Calculated properties

When Nb5VPt2 in P-4m2 is calculated with r2SCAN, the formation energy per atom is -0.4 eV per atom.

When CoCuRbBr5 in C2/c, monoclinic is calculated with r2SCAN+U+rVV10, the formation energy per atom is -0.9 eV per atom.

We ran r2SCAN on HfRhCuZn in I-4m2 and found that its formation energy per atom is -0.5 eV per atom.

We ran r2SCAN+U on Pu3CaRb4O8 in R-3m, rhombohedral and found that its formation energy per atom is -2.7 eV per atom.

We ran r2SCAN on Bi4Cu3Sc3 in I-43d, cubic and found that its formation energy per atom is -0.4 eV per atom.

When AgMgSc in Pnma, orthorhombic is calculated with r2SCAN, the formation energy per atom is -0.2 eV per atom.

We ran r2SCAN on Tc2CaBa2N6 in C2/m, monoclinic and found that its formation energy per atom is -0.8 eV per atom.

We ran r2SCAN on ZnPd6Y in P4/mmm, tetragonal and found that its formation energy per atom is -0.6 eV per atom.

We ran r2SCAN on CuMg2Ge2 in C2/m, monoclinic and found that its formation energy per atom is -0.2 eV per atom.

When Al2RhCoFe2Hf2 in P-4m2, tetragonal is calculated with r2SCAN, the formation energy per atom is -0.5 eV per atom.

When Al5Ag3La2 in P-4m2, tetragonal is calculated with r2SCAN, the formation energy per atom is -0.3 eV per atom.

We ran r2SCAN on RhFeSb6 in C2/m, monoclinic and found that its formation energy per atom is -0.2 eV per atom.

We ran r2SCAN on Zn3Pt2 in C2/m, monoclinic and found that its formation energy per atom is -0.5 eV per atom.

We ran r2SCAN on NpCa2O5 in Cmcm, orthorhombic and found that its formation energy per atom is -3.3 eV per atom.

When Fe4LaB in P6/mmm, hexagonal is calculated with r2SCAN, the formation energy per atom is 0.0 eV per atom.

We ran r2SCAN on Rb3CdF6 in P21/c and found that its formation energy per atom is -2.5 eV per atom.

We ran r2SCAN on Ta9Te8 in P1, triclinic and found that its formation energy per atom is -0.3 eV per atom.

We ran r2SCAN on Au9Ag2Ca3 in Immm, orthorhombic and found that its formation energy per atom is -0.5 eV per atom.

We ran r2SCAN on Li8Sb2Po in Immm and found that its formation energy per atom is -0.8 eV per atom.

When Ga3Sc2Si2 in C2/m, monoclinic is calculated with r2SCAN, the formation energy per atom is -0.5 eV per atom.

We ran r2SCAN on GaCr2 in I4/mmm, tetragonal and found that its formation energy per atom is -0.1 eV per atom.

We ran r2SCAN on FeY2Ge2 in C2/m, monoclinic and found that its formation energy per atom is -0.7 eV per atom.

We ran r2SCAN+rVV10 on VCr2Na2Te6 in C2/m, monoclinic and found that its formation energy per atom is -0.6 eV per atom.

When RuCoMnSb in F-43m, cubic is calculated with r2SCAN, the formation energy per atom is -0.2 eV per atom.

When Zn8Cu2Mn in P-1, triclinic is calculated with r2SCAN, the formation energy per atom is 0.0 eV per atom.

We ran r2SCAN on CuNi2Fe in P4/mmm, tetragonal and found that its formation energy per atom is 0.0 eV per atom.

We ran r2SCAN on ScPd2In2 in P-3m1 and found that its formation energy per atom is -0.7 eV per atom.

We ran r2SCAN+rVV10 on MgLa2N in Imma, orthorhombic and found that its formation energy per atom is -0.8 eV per atom.

When Ga9Hf2Y in P4/mmm, tetragonal is calculated with r2SCAN, the formation energy per atom is -0.4 eV per atom.

We ran r2SCAN on Y4Mg3Co2 in P2/m and found that its formation energy per atom is -0.1 eV per atom.

We ran r2SCAN on TiCuGa in P-6m2 and found that its formation energy per atom is -0.4 eV per atom.

We ran r2SCAN+rVV10 on Tl2KCl4 in C2/m, monoclinic and found that its formation energy per atom is -1.4 eV per atom.